SnGe4 (space group C2/m), neutral Ge vacancy (site 4 of 4), 30-atom cell by r2SCAN+rVV10 → mean density of states in a window of roughly ±0.4 eV centred on EF 0.216 states/eV per atom
hexagonal Ag2Al (space group P-62m), neutral aluminum-site vacancy (VAl) (site 1 of 2), 27 atoms/cell by r2SCAN+SOC (remark: doubtful) → mean density of states in a window of roughly ±0.4 eV centred on EF 0.199 states/eV per atom
tetragonal YNbSi (space group P4/nmm), tantalum-for-niobium substitution (TaNb), 1 in every 8 substituted by LDA → mean density of states in a window of roughly ±0.4 eV centred on EF 0.821 states/eV per atom
trigonal CV2 (space group P-3m1), tin-for-vanadium substitution (Sn(V)), 5.56% Sn doping by HSE06 (remark: doubtful: the average over energy may be far from the value at the Fermi level itself, and can even change the other way) → mean density of states in a window of roughly ±0.4 eV centred on EF 0.359 states/eV per atom
Ti2NiAl (space group I4/mmm) by r2SCAN → mean density of states in a window of roughly ±0.4 eV centred on EF 0.996 states/eV per atom
La2Ni4AlP3 (space group P-4m2) by PBEsol → mean density of states in a window of roughly ±0.4 eV centred on EF 0.560 states/eV per atom
orthorhombic Ta5GaB2 (space group Fmmm) by r2SCAN+D3(BJ) → mean density of states in a window of roughly ±0.4 eV centred on EF 0.425 states/eV per atom
B2 TiRu (space group Pm-3m), iron-for-ruthenium substitution (FeRu), 1 in every 16 substituted by AM05 → mean density of states in a window of roughly ±0.4 eV centred on EF 0.304 states/eV per atom
tetragonal ThIr2Ge2 (space group P4/nmm), neutral thorium-site vacancy (VTh), 40 atoms/cell by vdW-DF2 → mean density of states in a window of roughly ±0.4 eV centred on EF 0.504 states/eV per atom
TiZnIn2 (space group P4/mmm), Au substituting for Zn, 1 in 8 by GAM → mean density of states in a window of roughly ±0.4 eV centred on EF 0.444 states/eV per atom
Ti3TaC (space group C2/m), neutral Ti vacancy (13-fold site), 30-atom cell by HISS → mean density of states in a window of roughly ±0.4 eV centred on EF 0.575 states/eV per atom
UTcC2 (space group Pnma), N substituting for C (next to 2 Tc and 4 U), 6.25% N by BEEF-vdW → mean density of states in a window of roughly ±0.4 eV centred on EF 1.339 states/eV per atom
hexagonal Sb2Te (space group P-3m1), Sn substituting for Sb (site 1 of 3), 1 in 24 by rVV10 → mean density of states in a window of roughly ±0.4 eV centred on EF 0.215 states/eV per atom
α′-Ag3In (space group Pm-3m), silicon-for-indium substitution (SiIn), 1 in every 8 substituted by PBEsol (remark: doubtful) → mean density of states in a window of roughly ±0.4 eV centred on EF 0.318 states/eV per atom
orthorhombic UWB4 (space group Cmmm) by LDA → mean density of states in a window of roughly ±0.4 eV centred on EF 0.798 states/eV per atom
W7Mo (space group Im-3m), neutral W vacancy (next to 8 W), 32-atom cell by HSE06 → mean density of states in a window of roughly ±0.4 eV centred on EF 0.353 states/eV per atom
monoclinic Hf23WO6 (space group C2) by r2SCAN → mean density of states in a window of roughly ±0.4 eV centred on EF 0.545 states/eV per atom
Pt5PbSi (space group P4/mmm), neutral Pt-on-Si antisite, 28-atom cell by r2SCAN → mean density of states in a window of roughly ±0.4 eV centred on EF 0.497 states/eV per atom
tetragonal Ca2NiAgC (space group P4/mmm), nitrogen-for-carbon substitution (NC), 1 in every 6 substituted by LDA → mean density of states in a window of roughly ±0.4 eV centred on EF 0.423 states/eV per atom
monoclinic Y2IrSi (space group C2), gold-for-iridium substitution (AuIr), 1 in every 7 substituted by LDA → mean density of states in a window of roughly ±0.4 eV centred on EF 0.760 states/eV per atom
orthorhombic Ta2CoIrGe2 (space group Cmm2) by r2SCAN (remark: doubtful: the average over energy may be far from the value at the Fermi level itself, and can even change the other way) → mean density of states in a window of roughly ±0.4 eV centred on EF 0.402 states/eV per atom
rhombohedral Y8ZnTe4Se3 (space group R-3m) by LDA → mean density of states in a window of roughly ±0.4 eV centred on EF 0.472 states/eV per atom
MgFeBi2O6 (space group R3), Sb substituting for Bi (site 2 of 2), 1 in 8 by r2SCAN → mean density of states in a window of roughly ±0.4 eV centred on EF 0.095 states/eV per atom, spin polarization near EF 94.64 %, net spin magnetisation per cell 18 μ_B, largest on-site spin moment 3.962 μ_B
orthorhombic BaGa2Si2 (space group Cmcm), neutral interstitial oxygen (O(i)), 30 atoms/cell by HISS → mean density of states in a window of roughly ±0.4 eV centred on EF 0.089 states/eV per atom
orthorhombic BaSr2AlO (space group Pmmm), neutral strontium-site vacancy (VSr), 30 atoms/cell by PBEsol → mean density of states in a window of roughly ±0.4 eV centred on EF 0.709 states/eV per atom
tetragonal CaRh4P3 (space group P4/mmm), neutral phosphorus antisite on the calcium site (PCa), 32 atoms/cell by HISS → mean density of states in a window of roughly ±0.4 eV centred on EF 0.260 states/eV per atom
orthorhombic ZrVNi (space group Amm2), neutral vanadium antisite on the nickel site (next to 2 Ni, 4 V and 6 Zr), 36 atoms/cell by PBEsol → mean density of states in a window of roughly ±0.4 eV centred on EF 1.192 states/eV per atom
tetragonal Ag2CuSiS4 (space group I-4), neutral silver-site vacancy (VAg) (site 1 of 2), 32 atoms/cell by LDA (remark: doubtful: the average over energy may be far from the value at the Fermi level itself, and can even change the other way) → mean density of states in a window of roughly ±0.4 eV centred on EF 0.608 states/eV per atom
W2Mo2Ir3Pt (space group Pmm2), neutral W vacancy, 32-atom cell by r2SCAN+rVV10 → mean density of states in a window of roughly ±0.4 eV centred on EF 0.659 states/eV per atom
monoclinic CrAlB (space group P2/m) by HSE06 → mean density of states in a window of roughly ±0.4 eV centred on EF 0.408 states/eV per atom
4H-Ag, substitutional arsenic (AsAg) (site 2 of 2), 1 in every 36 substituted by r2SCAN+rVV10 → mean density of states in a window of roughly ±0.4 eV centred on EF 0.268 states/eV per atom
cubic Ni4AuIn (space group F-43m), neutral nickel-site vacancy (VNi), 24 atoms/cell by optB88-vdW → mean density of states in a window of roughly ±0.4 eV centred on EF 1.060 states/eV per atom, largest on-site spin moment 0.251 μ_B